According to GGA-PBEsol, BSi₂P (I4̄2d) (at 2 GPa) has a volume of 15 Å³/atom.
According to GGA-PBEsol, AuSbS₂ (P1̄) has a lattice constant a of 5.496 Å, a lattice constant b of 6.468 Å, a lattice constant c of 6.470 Å, a density of 6.288 g/cm³, a mean distance to the nearest neighbour of 2.331 Å and a mean distance from Sb to its 4 nearest neighbours of 2.604 Å.
At the GGA-PBEsol level, InCrO2 (R-3m) shows an elastic constant C13 of 64.68 GPa, an elastic constant C33 of 251.8 GPa, an elastic constant C44 of 35.34 GPa, a largest spin moment on one atom of 2.468 μB, a Poisson's ratio (Hill average) of 0.312 and a longitudinal speed of sound in a polycrystal of 5.693 km/s.
According to HSE, GaRuMg (Pmmm) (under biaxial strain of +2.4% in the (100) plane) has a volume of 19 Å³/atom.
According to rVV10, Bi₃SbS₃Te₃ (Pm) (uniaxial strain ∥ [010]: -2.4%, transverse dimensions constant) (remark: without LO-TO splitting) has a highest zone-center phonon of 224 cm-1.
According to HSE06@PBE, NaNCO (R3m) has a computed band gap of 5.9 eV.
At the PET-OMAD-S (machine-learned potential) level, SrAgP (P-6m2) shows a lowest optical phonon at the zone centre (negative if imaginary) of 106.1 cm⁻¹.
At the MACE-MPA-0 (machine-learned potential) level, NiFePt₂Ca₄N₂ (I4/mmm) shows a formation energy of -0.7 eV/atom.